Simulation summary

hexagonal CuLaP (P6_3/mmc), at the lattice parameters of LaRhP | DFT (PBEsol) | polarization-averaged intraband plasma energy: 3.371 eV | ħω_p,ab: 3.782 eV | unscreened plasma frequency along c: 2.343 eV | (ρλ)_avg over directions: 13.58 10⁻¹⁶ Ω m² | in-plane ρλ product: 11.50 10⁻¹⁶ Ω m² | ρ0λ along c: 21.30 10⁻¹⁶ Ω m²